Simulation summary

[r2SCAN+rVV10//rev-vdW-DF2] decomposition of chemisorbed or physisorbed CH3C(CH)O to surface-bound CH3CCH and O on Ni/Si-terminated NiSi(111) (remark: not checked against measurements): reaction energy (each species adsorbed separately) = -0.90 eV
[harmonic transition-state theory on RPBE//rev-vdW-DF2] CH2NH2* dissociation to CHNH2* + H* over the hexagonal MoSi2(10-11) surface with Si termination: log10 of the backward rate constant in s⁻¹ (300 °C, per site at unit coverages) = 7.7
[PBEsol ΔSCF on r2SCAN+rVV10 geometries] bare RuAl(110) surface, Si atom (in H4NSi3; bonded to H and N, and to 2 Ru and Al of the surface) of reacted trisilylamine (split into H4NSi3 (on Al and Ru) and 5 × H (on Ru)), coverage 1.00 × 10¹⁴ cm⁻² (remark: its lab check passed, but had no case like this; other products may be lower): core-level Si 2p3/2 binding energy (from the Fermi level, calibrated to one measured line) = 99.42 eV
[optB88-vdW//rev-vdW-DF2] the reaction Al(acac)(CH3)2* → Al(CH3)2* + acac* on Al/Sc-terminated Al3Sc(111), acac: acetylacetonate (remark: the same calculation in rev-vdW-DF2 missed its lab check; an earlier saddle may be higher): activation barrier from the adsorbed reactant = 0.38 eV, energy of the transition state relative to the gas-phase reactant = -1.26 eV
[PBEsol ΔSCF on r2SCAN+rVV10 geometries] α-cristobalite SiO2(101) with 4.9 single silanols per nm², C atom (in C12H15HfO; bonded to 3 C and Hf; one of 2 alike) of the adsorbed product of the step O-Hf(MeCp)2(OMe)* + H2O + H2O → O-Hf(MeCp)2(OH)* + MeOH + H2O (earlier: Hf(MeCp)2Me(OMe) binds at O-H and loses Me as CH4), coverage 0.61 per nm² (remark: its lab check passed, but had no case like this; the product may have lower forms): core-level C 1s binding energy (from the vacuum level of the adsorbate-free surface, calibrated to one measured line) = 290.59 eV
[DFT (r2SCAN)] amorphous oxide with a metal composition of In:Ga:Zn = 1:2:1, O atom (bonded to 1 In and 2 Ga; to 1 In and 3 Ga without the defect; 2.55 Å from the defect) at interstitial H (charge -1; as H on metal; nearest metals Zn at 1.6 Å, Ga at 1.8 Å, In at 3.1 Å, Ga at 3.2 Å and Ga at 3.2 Å) (remark: such values missed their lab check; a learned potential made the glass; usually not the lowest form at this charge): quadrupole coupling C_Q of ¹⁷O = 4.36 MHz, field-gradient asymmetry η = 0.67
[r2SCAN on r2SCAN+rVV10 geometries] amorphous hydrogenated silicon carbonitride (a-SiCN:H) containing 39 at.% hydrogen (Si36N22C28H54 model), one Ar atom (remark: not checked against measurements; the glass is a bond-switching model): solution energy at the lowest site (from the free gas, negative if bound, median over 5 cells) = -0.04 eV
[PBEsol ΔSCF on r2SCAN+rVV10 geometries] hydroxylated α-Al2O3(0001) surface with 15.3 bridging OH groups per nm², surface O atom (bonded to 2 Al, and to Hf of the adsorbate; level with the adsorbate-free surface's top heavy atom) beside the adsorbed product of the step O-H* + Hf(OMe)4 → O-Hf(OMe)3* + MeOH, coverage 0.73 × 10¹⁴ cm⁻² (remark: its lab check passed, but had no case like this; the product may have lower forms): core-level O 1s binding energy (from the vacuum level of the adsorbate-free surface, calibrated to one measured line) = 533.75 eV, core-level O 1s binding-energy shift (relative to the substrate's own line) = -0.60 eV
[RPBE//rev-vdW-DF2] reaction Ir(acac)(CO)2(g) + Al(CH3)3(g) → IrAl(s) + CH3C(O)CHCCH2(g) + 2/3 CH3CCH(g) + 3 CO(g) + 11/3 H2(g), acac: acetylacetonate (remark: this method missed its lab check, putting depositions too far uphill): electronic reaction energy = 4.91 eV, reaction free energy with each gas at 1 bar (200 °C) = 0.06 eV, reaction free energy with each gas at 1 bar (300 °C) = -0.76 eV, reaction free energy with each gas at 1 bar (400 °C) = -1.59 eV
[DD-r2SCAN] 4H-silicon carbide, interstitial iridium, total magnetic moment 1 μB for q = +2 and 0 μB for q = +1, metastable configuration at q = +2 (remark: one charge is never the lowest (negative U); from an extrapolated curve; such barriers missed their lab check, and real ones can be far lower): classical capture barrier from the configuration-coordinate curves (hole capture at charge +1) = 0.00 eV
[r2SCAN + T-matrix and Boltzmann transport] BN in F-43m, Al on B's site, neutral, 1e20 defects/cm³ (remark: this method missed its lab check): reduction of the lattice thermal conductivity at 300 K = 46 %, added thermal resistivity at 300 K = 1.0 m K/kW
[DFT (r2SCAN)] SiO2-capped fcc Al(111) with a thin, melt-quenched cap, 38 atoms/nm² layer, averaged over 2 samples, 111 Å² surface cell (remark: not checked against measurements; a learned potential made the layer): fraction of reflected electrons that keep their in-plane wavevector = 0.28, fraction of electrons reflected into another band = 0.10
[HSE06 on r2SCAN geometries] amorphous oxide with a metal composition of In:Ga:Zn = 3:1:2, O atom (bonded to 1 In, 1 Ga and 2 Zn; 3.45 Å from the defect) at interstitial H (charge -1; as a hydroxyl; nearest metals Zn at 2.4 Å, Zn at 2.4 Å, Zn at 2.6 Å, In at 2.6 Å and In at 2.7 Å) (remark: such values missed their lab check; a learned potential made the glass; it may ionize in a larger cell; metals trap two of the electrons, and in HSE06 such forms are almost never as stable as charge +1): quadrupole coupling C_Q of ¹⁷O = 2.20 MHz
[ωB97M-V//ωB97X-D3(BJ)] gaseous Au(PH3), name: (phosphine)gold (remark: not checked against measurements; unsure, as CCSD(T) disagrees): anion vertical detachment energy = 1.94 eV
[RPBE] SiO2/Si0.75Ge0.25(001) strained to Si, Si dangling bond (backed by two Si and one Ge, a model of the Pb1 centre) near the interface, 1.0 Å into the Si0.75Ge0.25 from interface 1, total charge 0, reaction: Si• + H2 → Si-H + H (remark: one path at one site in one model; the same calculation in HSE06 missed its lab check): energy of the initial state relative to the neutral dangling bond alone and H2 in the gas = 0.43 eV, energy of the transition state relative to the neutral dangling bond alone and H2 in the gas = 1.75 eV, energy of the final state relative to the neutral dangling bond alone and H2 in the gas = 1.56 eV, reaction energy from separated reactants to separated products = 1.46 eV
[DFT (r2SCAN)] amorphous InGaZnO4 (cooled at 3 K/ps), Ga atom (bonded to 4 O; 3.96 Å from the defect) at an O vacancy (charge 0; the missing O was bonded to 3 In and 1 Zn; nearest metals Zn at 1.7 Å, In at 1.8 Å, In at 2.6 Å, In at 3.1 Å and In at 3.3 Å) (remark: not checked against measurements; a learned potential made the glass; with the core hole its sign may differ): initial-state Ga 1s binding-energy shift (relative to its element's mean in the defect-free film) = -0.05 eV, initial-state Ga 1s binding-energy shift (relative to the same atom without the defect) = 0.01 eV